Simulation summary

ScWP2 (space group P1); r²SCAN+rVV10; density: 7.22 g/cm³; energy above competing phases: 83 meV/atom; cohesive energy: 5.92 eV/atom; states at Fermi level: 0.29 per eV per atom
ZrTe2 (space group P63/mmc, hexagonal); r²SCAN+rVV10; density: 6.08 g/cm³; energy above competing phases: 119 meV/atom; cohesive energy: 4.60 eV/atom; states at Fermi level: 0.20 per eV per atom [measured: ZrTe2 (P-3m1): density 6.38 g/cm³, cohesive energy 4.58 eV per atom (heats of formation)]
ScIn2N3 (space group Pnma, orthorhombic), NSP calculation; r2SCAN meta-GGA; density: 6.36 g/cm³; cohesive energy: 4.39 eV/atom
MnFeSi5 (space group P21/m); r2SCAN meta-GGA; density: 4.55 g/cm³; energy above competing phases: 72 meV/atom; cohesive energy: 4.61 eV/atom; states at Fermi level: 0.30 per eV per atom